Simulation summary

With r²SCAN, we obtain for Cu₂AlSi (space group Fm3̄m, cubic) (remark: doubtful) a DOS within ~0.2 eV of E_F of 0.456 states/eV per atom and a Fermi velocity averaged over the Fermi surface of 9.379 10⁵ m/s.

Calculations on MgCd₄Se₅ (space group R3m, rhombohedral) with PET-OMAD-S (machine-learned potential) (remark: without LO-TO splitting) yield a highest optical phonon frequency at Γ of 290 1/cm.

Calculations on Ba₂NiZnAs₂ (space group P6̄m2, hexagonal) with r²SCAN yield a formation energy of -0.86 eV per atom.

With GGA-PBEsol, we obtain for SnSi₃O₈ (space group P1, triclinic) a formation energy of -2.45 eV per atom.

With MACE-MPA-0 (machine-learned potential), we obtain for SrCaPt₂Ga (space group C2, monoclinic) an atomic volume of 22.9 Å³ per atom.

With HSE, we obtain for LaAlF₆ (space group Fm3̄m, cubic) a formation energy of -4.03 eV per atom.

With GGA-PBEsol, we obtain for LiAsSe₂ (space group R3m, rhombohedral) a directionally averaged hole effective mass (harmonic mean) of 0.442 m0, an elastic stiffness c11 of 98.80 GPa, an elastic stiffness c12 of 28.71 GPa, an elastic stiffness c13 of 20.76 GPa and an elastic stiffness c33 of 94.98 GPa.

Calculations on Pt₃TeS₅ (space group Cm, monoclinic) (uniaxial [010] strain of +1.5%) with HSE06+D3(BJ) yield an atomic volume of 18.3 Å³ per atom.